Simulation summary

| Formula | Space group | Case | Method | Remark | Result |
|---|---|---|---|---|---|
| Mn5Fe2Co3 | P4/mmm, no. 123 | - | SOGGA | - | near-EF spin polarization 79.36 %; largest on-site spin moment 2.653 μB |
| cubic CaVO3 | Pm-3m, no. 221 | at the lattice parameters of SrVO3 | DFT-PBEsol | doubtful: the k-mesh, or the interpolation on it, may be too coarse | near-EF spin polarization 11.46 %; largest on-site spin moment 0.235 μB |
| NbCo6Ti5 | Cmmm | at 2 GPa | DFT (r2SCAN) | - | near-EF spin polarization 66.81 %; largest on-site spin moment 1.435 μB |
| MnMoP2 | P6_3/mmc, no. 194 | - | DFT (r2SCAN) | doubtful | near-EF spin polarization -34.72 % |
| L21 MnCo2Al | - | - | DFT (r2SCAN) | - | near-EF spin polarization 21.35 %; largest on-site spin moment 2.940 μB |
| V2Pt2Se5Te3 | P3m1 | - | DFT (LDA) | - | near-EF spin polarization 54.79 %; largest on-site spin moment 1.407 μB |
| OsPd8 | I4/mmm, no. 139 | - | DFT-PBEsol | - | near-EF spin polarization 6.54 %; arithmetic mean of the Voigt and Reuss shear moduli 76.33 GPa; Young's modulus (Voigt–Reuss–Hill average) 205.5 GPa; second-order elastic constant C11 340.2 GPa; second-order elastic constant C12 135.3 GPa; second-order elastic constant C13 189.9 GPa |
| Li4MnPd5 | P4/mmm | - | DFT (r2SCAN) | not the ground state | near-EF spin polarization -8.94 %; arithmetic mean of the Voigt and Reuss shear moduli 37.94 GPa; Young's modulus (Voigt–Reuss–Hill average) 99.81 GPa; second-order elastic constant C11 121.1 GPa; second-order elastic constant C12 71.32 GPa; second-order elastic constant C13 75.07 GPa |
| MnPdNi4 | F-43m, no. 216 | FM configuration | DFT-PBEsol | doubtful | near-EF spin polarization -28.14 % |
| Zr2TaMn3 | P4/mmm, no. 123 | ε_[001] = +1.6%, uniaxial | DFT (r2SCAN) | doubtful | near-EF spin polarization -34.80 % |
| Cs2KTiF6 | Fm-3m | -2.25% biaxial strain in the (111) plane | DFT (r2SCAN) | - | near-EF spin polarization 100 %; largest on-site spin moment 0.901 μB; average in-plane normal stress (+ tensile, − compressive) -1.302 GPa |
| FeCo3Al2 | P4/mmm, no. 123 | - | DFT (r2SCAN) | doubtful | near-EF spin polarization 10.46 % |
| Mn2Ni3Au3 | Pmmm, no. 47 | - | SOGGA11 | doubtful | near-EF spin polarization 21.04 % |
| DyAgCu3Au | R3m, no. 160 | - | DFT-PBEsol | - | near-EF spin polarization -65.47 %; largest on-site spin moment 4.658 μB |
| WRe2S4Se2 | P-6m2, no. 187 | - | rev-vdW-DF2 | doubtful | near-EF spin polarization 9.45 %; largest on-site spin moment 0.334 μB |
| FeRu5Si4 | P4/mmm, no. 123 | - | mBEEF | not the ground state | near-EF spin polarization -4.40 %; largest on-site spin moment 3.299 μB |
| Hf2TaVS8 | P3m1, no. 156 | at the lattice parameters of Hf2TaZrS8 | r2SCAN+rVV10 | - | near-EF spin polarization 49.18 %; largest on-site spin moment 1.354 μB |
| Gd3S2F4 | I4/mmm, no. 139 | uniaxial [001] strain of +3%, laterally clamped | DFT-PBEsol | - | near-EF spin polarization -97.96 %; largest on-site spin moment 6.772 μB; energy relative to the unstrained structure 6.381 meV atom⁻¹; uniaxial stress (+ tensile, − compressive) 4.016 GPa |
| Hf2VS2Se4 | Cm, no. 8 | (001) in-plane biaxial strain of +1% | vdW-DF2 | - | near-EF spin polarization 82.61 %; largest on-site spin moment 1.199 μB |
| ScTi4Tl5 | P4/mmm | - | DFT-PBEsol | - | near-EF spin polarization 6.58 %; largest on-site spin moment 0.405 μB |
| Ag2Cu2O3 | I41/amd | at 9 GPa | DFT (r2SCAN) | - | near-EF spin polarization 10.06 % |
| Mn3Cr5Fe3Si5 | R3m, no. 160 | (0001) in-plane biaxial strain of +3% | DFT (r2SCAN) | doubtful | near-EF spin polarization 28.24 %; largest on-site spin moment 3.155 μB; energy relative to the unstrained structure 49.36 meV atom⁻¹; average in-plane normal stress (+ tensile, − compressive) 5.725 GPa |
| In2CoAu3Sn3 | P3m1, no. 156 | at the lattice parameters of In2AgAu3Sn3 | hybrid DFT (HSE06) | doubtful | near-EF spin polarization -10.95 % |
| Eu2Zn7Al | P-4m2, no. 115 | uniaxial [110] strain of +2%, laterally clamped | DFT-PBEsol | - | near-EF spin polarization 55.87 %; largest on-site spin moment 6.739 μB; energy relative to the unstrained structure 2.278 meV atom⁻¹; uniaxial stress (+ tensile, − compressive) 1.891 GPa |